Q: What does rev-vdW-DF2 give for the reaction Ru(Me-amd)2(CO)2* → Ru(Me-amd)(CO)2* + Me-amd* on Ru(10-15) precovered with 5.9 O per nm² (1.69 nm² cell, Me-amd: N,N'-dimethylacetamidinate) (remark: this method missed its lab check on clean surfaces' barriers; the layer rearranges into a higher form than its reference, and a lower one may exist; the search may have missed a lower arrangement of the layer; it binds differently on the clean surface)?
A: The ΔEa,app (covered − clean), with gas-phase reference states is 1.68 eV.

Q: What does optB88-vdW//rev-vdW-DF2 give for the reaction TiCpCl3* → TiCpCl2* + Cl* on Al-terminated γ-TiAl(110) precovered with 7.3 CH3 per nm² (cell cross-section 1.37 nm^2) (remark: the same calculation in rev-vdW-DF2 missed its lab check on clean surfaces' barriers; the surface itself rearranges; counts from the reactant's rearranged layer; the clean surface's value is doubtful)?
A: The ΔEa,app (covered − clean), with gas-phase reference states is 0.93 eV.

Task: estimate the optB88-vdW//rev-vdW-DF2 result for the reaction Pt(CH3)2(CO)2* → Pt(CH3)2(CO)* + CO* on Si-terminated PtSi(011) (axes b < a < c) precovered with 5.7 Cl per nm² (cell cross-section 1.58 nm^2) (remark: the same calculation in rev-vdW-DF2 missed its lab check on clean surfaces' barriers; it binds differently on the clean surface).
Answer: ΔEa,app (covered − clean), with gas-phase reference states 1.48 eV

Q: What does r²SCAN+rVV10//rev-vdW-DF2 give for the reaction Ir(CH2CHCH2)3* → Ir(CH2CHCH2)2* + CH2CHCH2* on Ir(111) precovered with 7.4 O per nm² (1.61 nm² cell) (remark: the same calculation in rev-vdW-DF2 missed its lab check on clean surfaces' barriers; it binds differently on the clean surface; the clean surface's value is doubtful)?
A: The ΔEa,app (covered − clean), with gas-phase reference states is 0.27 eV.

Q: What does optB88-vdW//rev-vdW-DF2 give for MoOCl₄(a) → MoOCl₃(a) + Cl(a) on Si-terminated t-MoSi₂(112) predosed to a coverage of 5.6 I atoms/nm² (cell cross-section 1.24 nm^2) (remark: the same calculation in rev-vdW-DF2 missed its lab check on clean surfaces' barriers; the surface itself rearranges; the layer rearranges into a higher form than its reference, and a lower one may exist; the search may have missed a lower arrangement of the layer; it binds differently on the clean surface)?
A: The ΔEa,app (covered − clean), with gas-phase reference states is 1.52 eV.

Q: What does rev-vdW-DF2 give for (CH₃)₂NNH₂(ads) → CH₃N(CH₂)NH₂(ads) + H(ads) on Mo(110) at a NH precoverage of 10.7 nm⁻² (cell cross-section 1.12 nm^2) (remark: this method missed its lab check on clean surfaces' barriers; it binds differently on the clean surface)?
A: The ΔEa,app (covered − clean), with gas-phase reference states is 1.63 eV.

Task: estimate the rev-vdW-DF2 result for the reaction SiH3Cl* → SiH2Cl* + H* on Si-terminated CoSi2(111) precovered with 2.7 Me-amd per nm² (1.49 nm² cell, Me-amd: N,N'-dimethylacetamidinate) (remark: this method missed its lab check on clean surfaces' barriers; the layer has a lower arrangement that the search missed; the clean surface's cell may differ in width; DFT didn't follow the whole path; the clean surface's value is doubtful; it binds differently on the clean surface).
Answer: ΔEa,app (covered − clean), with gas-phase reference states -0.30 eV

Q: What does r²SCAN+rVV10//rev-vdW-DF2 give for the Al(CH₃)₂Cl* → Al(CH₃)Cl* + CH₃* step on a mixed Al/Ni-terminated NiAl(110) slab carrying 3.7 co-adsorbed Cp per nm² (cell cross-section 1.64 nm^2) (remark: the same calculation in rev-vdW-DF2 missed its lab check on clean surfaces' barriers; it binds differently on the clean surface; the clean surface's cell may differ in width)?
A: The ΔEa,app (covered − clean), with gas-phase reference states is 1.30 eV.